[r2SCAN] Nb2Sr3As4 in No. 12: density = 5.13 g/cm³, energy above competing phases = 119 meV/atom, cohesive energy = 4.29 eV/atom, states at Fermi level = 0.41 per eV per atom
[r2SCAN+rVV10] MgTiTe in P3m1: density = 3.93 g/cm³, energy above competing phases = 34 meV/atom, cohesive energy = 3.73 eV/atom, states at Fermi level = 0.24 per eV per atom
[r2SCAN] IrCo6 in No. 15: density = 11.44 g/cm³, energy above competing phases = 19 meV/atom, cohesive energy = 5.05 eV/atom, states at Fermi level = 0.77 per eV per atom
[r2SCAN] CdLi2Ge in No. 164: density = 4.47 g/cm³, energy above competing phases = -25 meV/atom, cohesive energy = 2.36 eV/atom, states at Fermi level = 0.07 per eV per atom
[r2SCAN] Ru3CaSr5H18 in No. 156: density = 4.15 g/cm³, energy above competing phases = 5 meV/atom, cohesive energy = 3.36 eV/atom
[r2SCAN] Al2NiMn in No. 123: density = 5.45 g/cm³, energy above competing phases = 10 meV/atom, states at Fermi level = 0.45 per eV per atom
[r2SCAN+rVV10] defect chalcopyrite CdGa2Se4 in I-4: density = 5.28 g/cm³, energy above competing phases = -18 meV/atom, cohesive energy = 3.33 eV/atom [measured: density = 5.32 g/cm³ (defect chalcopyrite)]
[PBEsol] AcVGe3 in P63/mmc: density = 8.36 g/cm³, energy above competing phases = -4 meV/atom, states at Fermi level = 0.43 per eV per atom